Computed values

| crystal | symmetry | system | method | volume per atom [Å³/atom] |
|---|---|---|---|---|
| MgTi₅ | P-6m2 | at 10 GPa | OFR2 | 16 |
| SrRu₂S₄O₂ | C2 | -1% equibiaxial strain in (001) | r2SCAN+SOC | 19 |